Calculations on cleavage on the (0001) plane of MoSe2 (space group P63/mmc) (2H polytype, cut between atomic planes 3.24 Å apart, with Se outermost on both sides) with r2SCAN+rVV10 (remark: on a k-mesh that may miss the band edges) yield a calculated band gap (at a rigid opening of 0.15 Å) of 1.01 eV, a calculated band gap (at a rigid opening of 0.3 Å) of 1.02 eV, a calculated band gap (at a rigid opening of 0.45 Å) of 1.04 eV, a calculated band gap (at a rigid opening of 0.6 Å) of 1.05 eV, a calculated band gap (at a rigid opening of 0.67 Å) of 1.05 eV and a calculated band gap (at a rigid opening of 0.8 Å) of 1.06 eV.
With HSE06 on r2SCAN geometries, we obtain for chromium disilicide (CrSi2) (space group P6222) (C40 phase, pure shear stress on the (11-21) plane in the [1-100] direction) (remark: on a coarse k-mesh that may miss the band edges) a band gap (at r2SCAN's highest stress) of 0.88 eV.
With HSE06 on r2SCAN geometries, we obtain for gallium oxide (Ga2O3) (space group R-3c) (corundum lattice, stretched along [2-1-10] with full lateral and shear relaxation) (remark: past the first instability in r2SCAN; on a coarse k-mesh that may miss the band edges) a band gap (at r2SCAN's highest stress) of 3.44 eV.